HSE predicts that an O vacancy plus added NH near the interface between amorphous HfO2 and the amorphous InGaZn4O7 beneath it (0.6 Å into the a-InGaZn4O7 from interface 1) (remark: one site in one model; a nearby site is lower; a lower state of another sort isn't counted; includes a wider rearrangement of the stack; a lower structure may be missing; the passivant doesn't stay bonded at the defect; an unsure charge correction; its depth differs with its charge; not checked against measurements) has a binding energy (positive if bound) relative to a free NH radical (Fermi level at the VBM of amorphous InGaZn4O7) of 10.39 eV and a binding energy (positive if bound) relative to a free NH radical (Fermi level at mid-gap of amorphous InGaZn4O7) of 5.44 eV.
r²SCAN predicts that an O vacancy plus added NH near the interface between amorphous Al2O3 and the amorphous InGaZnO4 beneath it (1.5 Å into the a-InGaZnO4 from interface 1) (remark: one site in one model; a nearby site is lower; a lower state of another sort isn't counted; a lower structure may be missing; the passivant doesn't stay bonded at the defect; includes a wider rearrangement of the stack; an unsure charge correction; not checked against measurements) has a binding energy (positive if bound) relative to a free NH radical (Fermi level at the VBM of amorphous InGaZnO4) of 6.20 eV and a binding energy (positive if bound) relative to a free NH radical (Fermi level at mid-gap of amorphous InGaZnO4) of 3.29 eV.
r²SCAN gives an O vacancy plus added NH near the interface between amorphous HfO2 and the amorphous In2O3 beneath it (2.0 Å into the a-HfO2 from interface 1) (remark: one site in one model; a lower state of another sort isn't counted; a lower structure may be missing; the passivant doesn't stay bonded at the defect; the defect moves or rebonds away from this site; a nearby site is lower; not checked against measurements) a binding energy (positive if bound) relative to a free NH radical (Fermi level at the VBM of amorphous In2O3) of 5.13 eV.